formula	symmetry	case	theory	result
Rh	Fm-3m, cubic	randomly distributed Zr_Rh substitutional defects, concentration of 2.9 per 100 host sites	PBEsol	density of states at the Fermi level 1.2 states/(eV atom)
RuAl	Pm-3m, cubic	randomly distributed Rh_Ru substitutional defects, Ru-site fraction 50%, overall site fraction 25.0/100	LDA on PBEsol geometries	density of states at the Fermi level 0.41 states/(eV atom)
Al3Sc	Pm-3m	free-standing 1.3 nm thick (110) film, 9 atomic layers, both faces Al-terminated, with 4.2 Cl atoms/nm² adsorbed in an ordered layer on the top face	PBEsol on rescaled r2SCAN geometries	density of states at the Fermi level (per atom of the conductor) 0.429 states/(eV atom)
TiSi2	Fddd	randomly placed Cr atoms on Ti sites, 2.9 per 100 lattice sites, or 9% of the Ti sites	PBEsol	density of states at the Fermi level 0.32 states/(eV atom)
Nb3Al	Pm-3n, cubic	isolated 0.49 nm thick (111) slab, 7 atomic planes, top and bottom surfaces terminated by aluminum	RPBE on rescaled r2SCAN geometries	density of states at the Fermi level 1.00 states/(eV atom)
CoSi2	Fm-3m	free-standing 1.13 nm thick (110) film, 6 atomic layers, with 5 Cl atoms/nm² adsorbed in an ordered layer on the top face	r2SCAN	density of states at the Fermi level (per atom of the conductor) 0.341 states/(eV atom)
OsSi	Pm-3m, cubic	isolated 0.42 nm thick (110) slab, 2-layer slab	PBEsol on rescaled r2SCAN geometries	density of states at the Fermi level 0.933 states/(eV atom)
Ru	P63/mmc	randomly placed Mo atoms on Ru sites, 3.1 per 100 lattice sites	LDA on PBEsol geometries	density of states at the Fermi level 0.83 states/(eV atom)